Within GGA-PBEsol, neutral V_{As} in As6BiK3Se12 (P-3) (44-atom supercell, referenced to the pure elements) is found to have a formation energy E_f of 1.50 eV.

Within GGA-PBEsol, neutral H_{i} in IO6PbSc (P312) (27-atom supercell, referenced to the pure elements) is found to have a formation energy E_f of -0.51 eV.

A neutral Ti vacancy (next to 3 N) in Ti4Si2CN (P-3m1) (32-atom cell, from the pure elements) was studied in r²SCAN (remark: doubtful), where its formation energy E_f equals 3.17 eV.

A neutral As vacancy (site 3 of 4) in Ga2AlPAs2 (C2) (48-atom cell, from the pure elements) was studied in PBEsol+D3 (remark: doubtful: it includes the strain energy of another functional's geometry), where its formation energy E_f equals 3.53 eV.

Within r2SCAN+rVV10, a neutral Y vacancy (16-fold site) in Y3Fe2Co6Ni (C2/m) (36-atom cell, from the pure elements) (remark: doubtful: it includes the strain energy of another functional's geometry) is found to have a formation energy E_f of 1.93 eV.

Neutral Ni_{Au} in AuCNi3 (Pm-3m) (35-atom supercell, referenced to the pure elements) was studied in GGA-PBEsol, where its formation energy E_f equals 0.43 eV.

Neutral V_{Nb} in Cu4Nb4Si4Ta (I4/m) (26-atom supercell, referenced to the pure elements) was studied in GGA-PBEsol, where its formation energy E_f equals 3.74 eV.

Neutral Rh_{S} (site 2 of 4) in kingstonite (Rh3S4) (42-atom cell, S-rich growth conditions) was studied in GGA-PBEsol, where its formation energy E_f equals 5.25 eV.